Calculated properties

When Sr2Pd2Mn2Si3Ge [C2] is calculated with r2SCAN (remark: doubtful), the cell volume per atom is 19 A^3/atom.
When Ti2NiAl3 [R-3m] is calculated with MS-B86bl, the cell volume per atom is 15 A^3/atom.
When HfZrTiSSe5 [P1] is calculated with HSE06+D3(BJ), the cell volume per atom is 22 A^3/atom.
When B3AlP3As [Amm2] (at 1.5 GPa) is calculated with rSCAN, the cell volume per atom is 14 A^3/atom.
We ran r2SCAN on Ba2RhVO6 [Fm-3m] and found that its cell volume per atom is 12 A^3/atom.
When RhCu2Ag2 [C2/m] is calculated with OFR2, the cell volume per atom is 14 A^3/atom.
We ran PET-OMat-S (machine-learned potential) on Hf2VN3 [Immm] and found that its cell volume per atom is 11 A^3/atom.
We ran HISS on NbAu4 [I4/m] and found that its cell volume per atom is 17 A^3/atom.
When Ba2Cu3AgO4 [C2/m] is calculated with MACE-MPA-0 (machine-learned potential), the cell volume per atom is 18 A^3/atom.
When ScZrN [P-6m2] (biaxially strained by +1.5% in the (11-20) plane) is calculated with r²SCAN+SOC, the cell volume per atom is 16 A^3/atom.
When ZnSnAsSb [I2_12_12_1] is calculated with PET-OMAD-S (machine-learned potential), the cell volume per atom is 28 A^3/atom.
When Cu3Ag [I4/mmm] is calculated with r²SCAN+rVV10, the cell volume per atom is 13 A^3/atom.